According to B2GP-PLYP-D3(BJ)//ωB97X-D3(BJ), the gas-phase dissociative ionization e⁻ + MoO2(NMe2)2 → MoO(NMe2)2⁺ + O + 2 e⁻ (remark: not checked against measurements) has a thermochemical threshold energy at 0 K of 13.03 eV.
At the B2GP-PLYP-D3(BJ)//ωB97X-D3(BJ) level, the dissociative attachment of a free electron to B(SiCl$_3$)Cl$_2$ (gas phase, products B(SiCl$_3$)Cl⁻ and Cl) (remark: not checked against measurements; a ground state's spin is unsure) shows a thermochemical threshold energy at 0 K of 3.30 eV.
At the PBE0-D3(BJ)//ωB97X-D3(BJ) level, the gas-phase ion-pair formation e⁻ + CrCp2 → CrCp⁺ + Cp⁻ + e⁻ (remark: not checked against measurements) shows a thermochemical threshold energy at 0 K of 8.23 eV.
According to PBE0-D3(BJ)//ωB97X-D3(BJ), the gas-phase electron-impact dissociative ionization e + CFBrI → CFBr⁺ + I + 2e (remark: not checked against measurements) has a thermochemical threshold energy at 0 K of 11.20 eV.
According to ωB97M-V//ωB97X-D3(BJ), Br⁺ fragment ion production via e⁻ + RuBr$_2$(CO) → RuBr(CO) + Br⁺ + 2e⁻ in the gas phase (remark: not checked against measurements; a ground state's spin is unsure) has a thermochemical threshold energy at 0 K of 14.53 eV.
At the CCSD(T)//ωB97X-D3(BJ) level, the gas-phase dissociative ionization e⁻ + AlMe2(OH2) → AlMe2⁺ + H2O + 2 e⁻ (remark: not checked against measurements) shows a thermochemical threshold energy at 0 K of 6.70 eV.
According to r2SCAN-D4//ωB97X-D3(BJ), loss of neutral SiCl$_3$ on electron ionization of gaseous SiCl$_3$(OAc) to leave a rearranged OAc⁺ cation and 2 free electrons (remark: not checked against measurements) has a thermochemical threshold energy at 0 K of 12.49 eV.
According to B2GP-PLYP-D3(BJ)//ωB97X-D3(BJ), electron ionization of gaseous SnH$_2$(AsH$_3$) with neutral loss of SnH$_2$ to leave AsH$_3$⁺ and 2 free electrons (remark: not checked against measurements) has a thermochemical threshold energy at 0 K of 10.23 eV.
At the PBE0-D3(BJ)//ωB97X-D3(BJ) level, the polar dissociation of an isolated WF$_2$(OH) molecule to WF(OH)⁺ and F⁻ by electron impact (remark: not checked against measurements; a ground state's spin is unsure) shows a thermochemical threshold energy at 0 K of 9.73 eV.
At the PBE0-D3(BJ)//ωB97X-D3(BJ) level, the gas-phase ion-pair dissociation e⁻ + W(O)H2 → WH2⁺ (rearranged) + O⁻ + e⁻ (remark: not checked against measurements) shows a thermochemical threshold energy at 0 K of 14.34 eV.
At the CCSD(T)//ωB97X-D3(BJ) level, the gas-phase dissociative electron attachment e⁻ + AlMe3(PH3) → AlMe3⁻ + PH3 (remark: not checked against measurements) shows a thermochemical threshold energy at 0 K of 0.44 eV.
At the B2GP-PLYP-D3(BJ)//ωB97X-D3(BJ) level, the gas-phase dissociative ionization e⁻ + ZnEt(NH2) → Zn(NH2)⁺ + C2H5 + 2 e⁻ (remark: not checked against measurements) shows a thermochemical threshold energy at 0 K of 10.88 eV.